DFT results

| compound | symmetry | theory | energy of mixing ΔE$_{mix}$ (reference states: BAl$_{4}$As$_{3}$Sb$_{2}$ and InAl$_{4}$As$_{3}$Sb$_{2}$, both in space group R3m) [meV per atom] |
|---|---|---|---|
| InBAl$_{8}$As$_{6}$Sb$_{4}$ | Pm | DFT-PBEsol | -15.96 |